Within hybrid DFT (HSE06), Rh2AgSn4(10-11) surface [R-3m, #166] (3.6-Å-thick slab) (remark: doubtful: it includes the strain energy of another functional's geometry) is found to have a surface energy of 0.86 J/m2.
Within DFT (r2SCAN), the (010) surface of BaCa2Au2 [Cmc21] (14.6 Å film) is found to have a surface energy of 0.54 J/m2.
ordered Mg0.2Cd0.8S(11-20) surface [R3m, #160] (8.2-Å-thick slab) was studied in DFT (r2SCAN), where its surface energy equals 0.49 J/m2.
V2Pd3(001) surface [Cmcm, #63] (4.3-Å-thick slab) was studied in MACE-MPA-0 (machine-learned potential), where its surface energy equals 1.59 J/m2.
Within DFT (PBEsol), Ba5P4(001) surface [Cmce, #64] (12.5-Å-thick slab) is found to have a surface energy of 0.44 J/m2.
CuInGa3(010) surface [P21/m, #11] (7.8-Å-thick slab) was studied in SevenNet-0 (machine-learned potential), where its surface energy equals 0.43 J/m2.
Within hybrid DFT (HSE06), the (11-20) surface of Mg3N2 [R-3c] (10.8 Å film) is found to have a surface energy of 1.66 J/m2.
The (010) surface of Al5P4Sb [Cm] (7.9 Å film) was studied in hybrid DFT (HSE06), where its surface energy equals 0.83 J/m2.
NbNi2Al5(100) surface [I4/mmm, #139] (5.9-Å-thick slab) was studied in MACE-MPA-0 (machine-learned potential), where its surface energy equals 1.73 J/m2.
Within BEEF-vdW, the (001) surface of V3Cr2 [I4/mmm] (14.5 Å film) is found to have a surface energy of 2.74 J/m2.
The (100) surface of LaNiAgSi2 [P4/nmm] (4.2 Å film) was studied in PET-OMat-S (machine-learned potential), where its surface energy equals 1.18 J/m2.
The (10-11) surface of BaGa3 [P63/mmc] (7.3 Å film) was studied in DFT (PBEsol), where its surface energy equals 0.64 J/m2.
The (010) surface of Al2Si2O7 [C2/m] (12.2 Å film) was studied in MACE-MPA-0+D3(BJ) (machine-learned potential), where its surface energy equals 1.42 J/m2.
Within DFT (PBEsol), Fe2Al(110) surface [I41/amd, #141] (7.6-Å-thick slab) is found to have a surface energy of 2.48 J/m2.
The (100) surface of HfCuGe2 [P4/nmm] (5.6 Å film) was studied in DFT (r2SCAN), where its surface energy equals 1.85 J/m2.
ScAu5(10-10) surface [P-62m, #189] (4.3-Å-thick slab) was studied in DFT (r2SCAN), where its surface energy equals 1.13 J/m2.
Within DFT (LDA), VNiGe(001) surface [P21/m, #11] (6.7-Å-thick slab) (remark: doubtful: it includes the strain energy of another functional's geometry) is found to have a surface energy of 1.67 J/m2.
Within DFT (PBEsol), ZrPd6Au2(100) surface [C2/m, #12] (4.2-Å-thick slab) is found to have a surface energy of 1.86 J/m2.
Within DFT (LDA), TiNi3Zn2(10-10) surface [P-3m1, #164] (10.6-Å-thick slab) (remark: doubtful: it includes the strain energy of another functional's geometry) is found to have a surface energy of 2.35 J/m2.
BaSrIn(110) surface [F-43m, #216] (8.6-Å-thick slab) was studied in hybrid DFT (HSE06) (remark: doubtful: it includes the strain energy of another functional's geometry), where its surface energy equals 0.41 J/m2.
VIrGa(10-10) surface [P-62m, #189] (6.2-Å-thick slab) was studied in DFT (PBEsol), where its surface energy equals 2.60 J/m2.
The (001) surface of Ca4IrPt [C2/c] (7.8 Å film) was studied in DFT (LDA) (remark: doubtful: it includes the strain energy of another functional's geometry), where its surface energy equals 1.16 J/m2.
Within DFT (r2SCAN), the (11-20) surface of LaNi2In [R-3m] (11.1 Å film) is found to have a surface energy of 1.21 J/m2.
HfTaW2Si2(110) surface [Fmm2, #42] (8.7-Å-thick slab) was studied in hybrid DFT (HSE06) (remark: doubtful: it includes the strain energy of another functional's geometry), where its surface energy equals 2.50 J/m2.
Within MS-B86bl, the (110) surface of Pd2Bi [Cmc21] (10.1 Å film) (remark: doubtful: it includes the strain energy of another functional's geometry) is found to have a surface energy of 0.51 J/m2.
Within DFT (PBEsol), Ta5Mo3(110) surface [P4/mmm, #123] (11.4-Å-thick slab) is found to have a surface energy of 2.84 J/m2.
CaLa2Ag6(10-10) surface [P6/mmm, #191] (7.1-Å-thick slab) was studied in r²SCAN+SOC (remark: doubtful: it includes the strain energy of another functional's geometry), where its surface energy equals 1.03 J/m2.
Sc5Al3(100) surface [I4/mmm, #139] (4.3-Å-thick slab) was studied in r²SCAN+rVV10, where its surface energy equals 1.32 J/m2.
The (100) surface of SrIrNiSb2 [P4/nmm] (11.4 Å film) was studied in HISS (remark: doubtful: it includes the strain energy of another functional's geometry), where its surface energy equals 0.90 J/m2.
Within SevenNet-l3i5 (machine-learned potential), MgAu6Zn5(001) surface [Immm, #71] (13.1-Å-thick slab) is found to have a surface energy of 0.67 J/m2.
YZrZn2(110) surface [P4/mmm, #123] (9.6-Å-thick slab) was studied in DFT (r2SCAN), where its surface energy equals 1.32 J/m2.
GdFeO3-type bismuth manganese trioxide(001) surface (10.8-Å-thick slab) was studied in PET-OMat-S (machine-learned potential), where its surface energy equals 0.69 J/m2.